We ran LDA on SnGe4 (R3m) (at 1.5 GPa) and found that its DOS within ~0.2 eV of EF is 0.035 states/eV per atom.
When NaCuAl2O4 (R-3m) (1 + 1 superlattice) is calculated with GAM, the optical constant k at λ = 193 nm is 0.443 and the long-wavelength refractive index n∞ averaged over polarisation directions is 1.939.
We ran MACE-MPA-0 (machine-learned potential) on monoclinic B3GaInSb5 (Cm) and found that its ΘD (elastic) is 245.6 K.
When Sr2PtO4 (Cmmm) is calculated with SG4, the directional harmonic mean hole mass ⟨1/mh*⟩⁻¹ is 1.429 m_e.